YGe2 (P6/mmm): theory against experiment

### Lattice constant a
| source | value | notes |
|---|---|---|
| r2SCAN meta-GGA | 4.363 Å | calculated |
| DFT (PBEsol) | 4.345 Å | calculated |
| DFT-LDA | 4.305 Å | calculated |
| measured | 3.935 Å | AlB2 type |

### Lattice constant c
| source | value | notes |
|---|---|---|
| r2SCAN meta-GGA | 3.913 Å | calculated |
| DFT (PBEsol) | 3.839 Å | calculated |
| DFT-LDA | 3.808 Å | calculated |
| measured | 4.139 Å | AlB2 type |